formula  symmetry  system  lab value  functional  result
Ba$_{3}$Os$_{5}$O$_{15}$  #127  -  -  DFT (PBEsol)  D$_{calc}$ 9.13 g cm⁻³; signed distance to the hull of all other phases (positive above) 68 meV per atom; electronic density of states at the Fermi level N(E$_{F}$) 0.56 per eV per atom
CuTe  #164  spin polarisation off  CuTe (Pmmn): cohesive energy 578 kJ/mol, or 3 eV per atom (heats of formation); CuTe (orthorhombic, Pmmn): density 7.09 g/cm³ (298 K)  r2SCAN+rVV10  D$_{calc}$ 6.62 g cm⁻³; atomization energy per atom 3.39 eV/atom; electronic density of states at the Fermi level N(E$_{F}$) 0.393 per eV per atom
CoCr$_{3}$Te$_{6}$  #162  -  -  r2SCAN meta-GGA  D$_{calc}$ 6.62 g cm⁻³; signed distance to the hull of all other phases (positive above) 44 meV per atom; atomization energy per atom 3.22 eV/atom; electronic density of states at the Fermi level N(E$_{F}$) 0.35 per eV per atom
GeIr$_{2}$O$_{7}$  #136  -  -  r2SCAN+rVV10  D$_{calc}$ 8.96 g cm⁻³; signed distance to the hull of all other phases (positive above) 58 meV per atom; atomization energy per atom 5.03 eV/atom; electronic density of states at the Fermi level N(E$_{F}$) 0.31 per eV per atom
PrScCdH$_{7}$  #12  spin polarisation off  -  r2SCAN+rVV10  D$_{calc}$ 5.05 g cm⁻³; electronic density of states at the Fermi level N(E$_{F}$) 0.035 per eV per atom
InRhVO6  P-1  -  -  r2SCAN meta-GGA  D$_{calc}$ 5.57 g cm⁻³; signed distance to the hull of all other phases (positive above) 49 meV per atom; atomization energy per atom 5.07 eV/atom; electronic density of states at the Fermi level N(E$_{F}$) 0.11 per eV per atom
LaTaCuSi  #2  -  -  r2SCAN meta-GGA  D$_{calc}$ 8.35 g cm⁻³; signed distance to the hull of all other phases (positive above) 88 meV per atom; atomization energy per atom 5.55 eV/atom; electronic density of states at the Fermi level N(E$_{F}$) 0.56 per eV per atom
corundum-type V$_{2}$O$_{3}$  #167  -  density 4.87 g/cm³ (293 K), cohesive energy 6.2 eV per atom (heat of atomization of crystalline solid)  r2SCAN meta-GGA  D$_{calc}$ 5.02 g cm⁻³; signed distance to the hull of all other phases (positive above) -38 meV per atom; atomization energy per atom 6.23 eV/atom; electronic density of states at the Fermi level N(E$_{F}$) 0.44 per eV per atom
Ag$_{5}$S$_{3}$  #2  -  -  r2SCAN+rVV10  D$_{calc}$ 6.77 g cm⁻³; signed distance to the hull of all other phases (positive above) 46 meV per atom; atomization energy per atom 3.19 eV/atom
ScTiFe$_{3}$Si  #186  -  -  r2SCAN meta-GGA  D$_{calc}$ 5.86 g cm⁻³; signed distance to the hull of all other phases (positive above) 21 meV per atom; atomization energy per atom 5.00 eV/atom; electronic density of states at the Fermi level N(E$_{F}$) 0.49 per eV per atom
Sn$_{2}$(PO$_{4}$)Cl  #40  -  -  r2SCAN+rVV10  D$_{calc}$ 4.41 g cm⁻³; signed distance to the hull of all other phases (positive above) -14 meV per atom; atomization energy per atom 4.79 eV/atom
Zr$_{2}$Mo$_{2}$Si  #12  -  -  r2SCAN meta-GGA  D$_{calc}$ 7.53 g cm⁻³; signed distance to the hull of all other phases (positive above) 144 meV per atom; atomization energy per atom 5.84 eV/atom; electronic density of states at the Fermi level N(E$_{F}$) 0.65 per eV per atom